Pb$_4$S$_3$Se$_2$Sn (space group Cm, No. 8), (010)-oriented surface, 4.2 Å thick film / DFT-r2SCAN / calculated band gap: 1.8 eV
AgFeSc$_2$ (space group P4/mmm, No. 123), (110)-oriented surface, 8.8 Å thick film / DFT (LDA) (remark: doubtful) / electronic DOS in a window of about ±0.2 eV centered on the Fermi energy: 1.006 states/eV per atom
Co$_2$Ni$_2$Pd (space group I4/mmm, No. 139) / DFT-PBEsol / calculated band gap: 0.0 eV
ordered Cs$_{0.6}$Rb$_{0.4}$I, (100) thin film, thickness ≈ 8 Å, indexed as {211} in the underlying cubic cell, Tl substituted for the outermost Cs / sX-LDA / calculated minimum direct energy gap: 2.569 eV
orthorhombic SnTi$_3$, (010)-oriented surface, 5.2 Å thick film / HSEsol / calculated band gap: 0.0 eV
Ag$_6$F$_8$Sr (space group R$\bar{3}$, No. 148), O replacing F (7-fold site), 1 of 24 replaced / r2SCAN+D3(BJ)-ATM (remark: doubtful: it includes the strain energy of another functional's geometry) / substitutional energy: 2.6 eV
Ni$_4$Sn$_2$YZn (space group R$\bar{3}$m, No. 166), (11$\bar{2}$0)-oriented surface, 6.3 Å thick film / DFT-r2SCAN / γ$_{surf}$: 1.4 J/m²
Li2MgIrO4 (space group P2/m), neutral Mg vacancy, 32-atom cell, from the pure elements / DFT-PBEsol / E$_{form}$: 5.2 eV
ordered Cs$_{0.5}$Rb$_{0.5}$LiCdTe$_2$ (space group C222, No. 21) / MS2 / conduction-band effective mass: 0.20 mₑ
ordered Mg$_4$Ag$_3$Al$_{0.5}$Ga$_{0.5}$ (space group I4/mmm, No. 139) / r2SCAN+rVV10 / formation energy: -0.2 eV/atom
Ag$_2$Pd$_9$Pt (space group P4/mmm, No. 123), Mg replacing Ag, 1 of 4 replaced / DFT-PBEsol / electronic DOS in a window of about ±0.4 eV centered on the Fermi energy: 1.270 states/eV per atom
Ni$_2$Si$_6$Ti (space group P$\bar{3}$m1, No. 164), neutral Si monovacancy (next to 1 Ni, 3 Si and 3 Ti), relative to the pure elements, supercell of 36 atoms / vdW-DF-cx (remark: doubtful: it includes the strain energy of another functional's geometry) / E$_{form}$: 1.3 eV
Mg3HfCo8 (space group P3m1), neutral Mg vacancy (next to 12 Co and 4 Mg), 36-atom cell / r2SCAN+rVV10 / electronic DOS in a window of about ±0.4 eV centered on the Fermi energy: 0.792 states/eV per atom / degree of spin polarisation around E$_F$: -54.66 % / largest atomic spin magnetic moment: 1.884 μB
Fr$_4$HfTe$_4$ (space group I$\bar{4}$2m, No. 121), (110)-oriented surface, 16.4 Å thick film / DFT-HSE06 / calculated band gap: 2.6 eV
AlCo$_2$Fe$_2$ (space group R$\bar{3}$m, No. 166), (0001)-oriented surface, 8.3 Å thick film / DFT-PBEsol / net magnetic moment μ: 1.5 μB/atom
Rh$_4$Sn$_3$Sr$_2$Zn (space group P$\bar{4}$m2, No. 115), neutral Sn monovacancy (4-fold site), 30 atoms per supercell / DFT-PBEsol / electronic DOS in a window of about ±0.4 eV centered on the Fermi energy: 0.521 states/eV per atom
SrLaSi4 (space group I-4m2), neutral Sr vacancy, 30-atom cell / r2SCAN+SOC / electronic DOS in a window of about ±0.4 eV centered on the Fermi energy: 0.286 states/eV per atom
Ti4AuN3 (space group P63/mmc), Cl substituting for N (site 1 of 2), 16.7% Cl / r2SCAN+SOC / electronic DOS in a window of about ±0.4 eV centered on the Fermi energy: 0.551 states/eV per atom
Ag$_4$CuZn$_5$ (space group P4/mmm, No. 123), (110)-oriented surface, 4.2 Å thick film / DFT-HSE06 (remark: doubtful) / electronic DOS in a window of about ±0.2 eV centered on the Fermi energy: 0.255 states/eV per atom
CoMo$_2$NiSi$_2$ (space group R3m, No. 160), Sn replacing Si (4-fold site), 1 of 8 replaced / HISS (remark: doubtful: the k-mesh, or the interpolation on it, may be too coarse) / electronic DOS in a window of about ±0.4 eV centered on the Fermi energy: 0.478 states/eV per atom
Ru2Al11Pb (space group P1), far pair / DFT-PBEsol (remark: doubtful: the reference from which the result counts may be unsound) / pair interaction energy E$_{int}$ (negative values indicate attraction): -0.170 eV
cation-ordered orthorhombic N$_2$TiZn, (010)-oriented surface, 16.2 Å thick film / r2SCAN+rVV10 / γ$_{surf}$: 2.0 J/m²
BrCl$_5$PtTl$_2$ (space group I4mm, No. 107) / DFT-HSE06 / formation energy: -0.9 eV/atom
Ca$_2$MgO$_3$ (space group P$\bar{3}$m1, No. 164) / DFT (LDA) (remark: doubtful: it includes the strain energy of another functional's geometry) / formation energy: -3.3 eV/atom
GaHgITe, Cd replacing Ga in a sheet, 1 of 9 replaced / DFT-r2SCAN (remark: doubtful) / VBM depth below vacuum: 5.5 eV
Al$_4$GeO$_{10}$Ti (space group Amm2, No. 38), Si replacing Al (site 2 of 2), 25% Si-doped / r2SCAN+rVV10 (remark: doubtful) / cell spin magnetic moment: 1 μB
Mo$_3$N$_2$ (space group R$\bar{3}$m, No. 166), (10$\bar{1}$1)-oriented surface, 9.8 Å thick film / DFT-HSE06 / electronic DOS in a window of about ±0.2 eV centered on the Fermi energy: 0.414 states/eV per atom
PbTe$_3$ (space group P4/nmm, No. 129), Bi replacing Pb, 1 of 8 replaced / DFT-HSE06 / electronic DOS in a window of about ±0.4 eV centered on the Fermi energy: 0.363 states/eV per atom
Zr10FeSb5 (space group C2), Hf substituting for Zr (6-fold site), 1 in 20 / optPBE-vdW / electronic DOS in a window of about ±0.4 eV centered on the Fermi energy: 0.852 states/eV per atom / degree of spin polarisation around E$_F$: 0.69 % / cell spin magnetic moment: 2.704 μB / largest atomic spin magnetic moment: 1.503 μB
Ir$_3$MoTi$_4$ (space group I4/mmm, No. 139), (100)-oriented surface, 8.8 Å thick film / DFT (LDA) / electronic DOS in a window of about ±0.2 eV centered on the Fermi energy: 0.732 states/eV per atom
BrPoRh (space group C2/m, No. 12), atomically thin sheet, 3 monolayers / optB88-vdW / calculated band gap: 0.6 eV
MgAgAs-type ErPtSb / DFT-HSE06 (remark: doubtful) / calculated band gap: 0.6 eV